DFT results

crystal; system; functional; remark; stiffness matrix element C44 [GPa]; stiffness matrix element C55 [GPa]; stiffness matrix element C66 [GPa]
Hf₀.₅Zr₀.₅O₂ in the polar orthorhombic Pca2_1 structure with Ca replacing 3.12% of the cations and O vacancies on 1.56% (compensating) and 1.56% (uncompensated) of the O sites; zero stress, single Zr₁₆Hf₁₅CaO₆₂ SQS, single domain, axis 1 ∥ long axis, axis 3 ∥ P (fluorite reference); DFT-PBEsol; not checked against measurements; 78; 78; 113
polar orthorhombic (Pca21) HfO₂ with Mg on 3.12% of the cation sites and Ta on 6.25% of the cation sites; zero stress, single Hf₂₉Ta₂MgO₆₄ SQS, single domain, axis 1 ∥ long axis, axis 3 ∥ P (fluorite reference); DFT-PBEsol; not checked against measurements; 89; 89; 129
La,Gd-codoped polar orthorhombic (Pca2_1) Hf₀.₅Zr₀.₅O₂ with La on 6.25% and Gd on 6.25% of the cation sites and compensating vacancies on 3.12% of the O sites; zero stress, single Hf₁₄Zr₁₄La₂Gd₂O₆₂ SQS, single domain, axis 1 ∥ long axis, axis 3 ∥ P (fluorite reference); DFT (r2SCAN); not checked against measurements; 74; 59; 94
polar orthorhombic (Pca21) ZrO₂ with Zn on 6.25% of the cation sites and Mo on 6.25% of the cation sites; zero stress, single Zr₂₈Zn₂Mo₂O₆₄ SQS, single domain, axis 1 ∥ long axis, axis 3 ∥ P (fluorite reference); r2SCAN+rVV10; not checked against measurements; 77; 73; 101
orthorhombic ZrO₂ (Pca21, No. 29) with 6.25% of its cations replaced by Al, one (001) cation plane being filled before the adjacent one is started, and 1.56% of its O sites left vacant to balance the charge; fully relaxed Zr₃₀Al₂O₆₃ supercell, single-domain, x_1 along the long axis and x_3 along P, with P referenced to fluorite; DFT-PBEsol; not checked against measurements; 72; 68; 107
polar o-HfO₂ with 6.25% of the cations replaced by Y, placed by filling adjacent cation planes normal to its b axis in turn, and 1.56% of the O sites vacant for compensation; fully relaxed Hf₃₀Y₂O₆₃ supercell, single-domain, x_1 along the long axis and x_3 along P, with P referenced to fluorite; DFT (r2SCAN); not checked against measurements; 91; 80; 122
polar o-HfO₂ co-doped with cation-site Gd (12.5%) and anion-site F (6.25%); zero stress, single Hf₂₈Gd₄O₆₀F₄ SQS, single domain, axis 1 ∥ long axis, axis 3 ∥ P (fluorite reference); r2SCAN+rVV10; not checked against measurements; 87; 88; 122
Pca2₁ ZrO₂ with 12.5% Sc on cation sites, compensated by vacancies on 3.12% of O sites; (001) layer strained biaxially by -2%, random alloy modelled by a single Zr₂₈Sc₄O₆₂ SQS, no domain walls, long axis as 1 and polarization direction as 3, fluorite taken as the nonpolar reference; DFT-PBEsol; "not checked against measurements; the polar phase is strongly distorted"; 56; 53; 92
polar orthorhombic (Pca21) Hf0.25Zr0.75O2 with Gd on 6.25% of the cation sites and compensating vacancies on 1.56% of the O sites; stress-free, one quasi-random Zr23Hf7Gd2O63 cell, single domain, axis 1 the long one and 3 along the polarization as counted from fluorite; DFT (r2SCAN); not checked against measurements; 82; 74; 109
polar orthorhombic (Pca21) Hf₀.₅Zr₀.₅O₂ with Y on 9.38% of the cation sites and V on 9.38% of the cation sites; zero stress, single Hf₁₃Zr₁₃Y₃V₃O₆₄ SQS, single domain, axis 1 ∥ long axis, axis 3 ∥ P (fluorite reference); DFT (r2SCAN); "not checked against measurements; the polar phase is strongly distorted"; 55; 16; 65
polar orthorhombic (Pca21) ZrO₂ with Ge on 3.12% of the cation sites and Ce on 3.12% of the cation sites; zero stress, single Zr₃₀GeCeO₆₄ SQS, single domain, axis 1 ∥ long axis, axis 3 ∥ P (fluorite reference); DFT (LDA); not checked against measurements; 82; 83; 119
Al,Gd-codoped polar orthorhombic (Pca2_1) Hf₀.₅Zr₀.₅O₂ with Al on 3.12% and Gd on 3.12% of the cation sites and compensating vacancies on 1.56% of the O sites; zero stress, single Hf₁₅Zr₁₅AlGdO₆₃ SQS, single domain, axis 1 ∥ long axis, axis 3 ∥ P (fluorite reference); DFT-PBEsol; not checked against measurements; 77; 73; 110
Pca2₁ Hf₀.₂₅Zr₀.₇₅O₂ with 6.25% Al on cation sites, compensated by vacancies on 1.56% of O sites; zero stress, single Zr₂₃Hf₇Al₂O₆₃ SQS, single domain, axis 1 ∥ long axis, axis 3 ∥ P (fluorite reference); DFT (LDA); not checked against measurements; 68; 53; 104
polar o-ZrO₂ co-doped with cation-site Y (6.25%) and anion-site H (3.12%); zero stress, single Zr₃₀Y₂O₆₂H₂ SQS, single domain, axis 1 ∥ long axis, axis 3 ∥ P (fluorite reference); DFT-PBEsol; not checked against measurements; 79; 78; 112
polar orthorhombic (Pca21) ZrO₂ with Sc on 12.5% of the cation sites and W on 6.25% of the cation sites; zero stress, single Zr₂₆Sc₄W₂O₆₄ SQS, single domain, axis 1 ∥ long axis, axis 3 ∥ P (fluorite reference); r2SCAN+rVV10; not checked against measurements; 83; 77; 113
Pca2₁ HfO₂ with 3.12% Be on cation sites, compensated by vacancies on 1.56% of O sites; (111) layer strained biaxially by -2%, random alloy modelled by a single Hf₃₁BeO₆₃ SQS, no domain walls, long axis as 1 and polarization direction as 3, fluorite taken as the nonpolar reference; r2SCAN+rVV10; not checked against measurements; 97; 105; 140
polar orthorhombic Hf₀.₅Zr₀.₅O₂ (space group 29) with a cation-site Sn fraction of 6.25%; (111) layer strained biaxially by +2%, random alloy modelled by a single Hf₁₅Zr₁₅Sn₂O₆₄ SQS, no domain walls, long axis as 1 and polarization direction as 3, fluorite taken as the nonpolar reference; DFT-PBEsol; not checked against measurements; 80; 59; 104